compound & space group & case & theory & remark & result \\
\hline
PbZnSSe & Pmm2 & - & WC & - & calculated smallest direct gap 1.317 eV \\
ordered W0.5Mo0.5Se1.5Te0.5 & P3m1 & - & SevenNet-l3i5 (machine-learned potential) & doubtful: it includes the strain energy of another functional's geometry & formation energy -0.49 eV per atom \\
scheelite-type AgTcO4 & I41/a & +2% uniaxial strain along [001] & r2SCAN+SOC & - & calculated smallest direct gap 1.818 eV \\
HfNb3N4 & C2/m & - & PET-OMat-S (machine-learned potential) & - & volume 11.1 Å³ per atom \\
ordered In0.5Ga0.5Se & Cm & - & SevenNet-l3i5 (machine-learned potential) & doubtful: it includes the strain energy of another functional's geometry & formation energy -0.52 eV per atom \\
ordered HgS0.6Se0.4 & I-4m2 & - & r²SCAN & - & volume 27.5 Å³ per atom \\
ScNbB4 & P6/mmm & - & PET-OMAD-S (machine-learned potential) & - & shear modulus (Hill average) 203.3 GPa; Young's modulus (Hill average) 463.7 GPa; elastic constant C11 531.2 GPa; elastic constant C12 58.85 GPa; elastic constant C13 110.0 GPa; elastic constant C33 337.8 GPa \\
LiFeS2 & C2/m & - & vdW-DF-cx & not the ground state; doubtful & density of states within about 0.4 eV of the Fermi level 0.737 states/eV per atom \\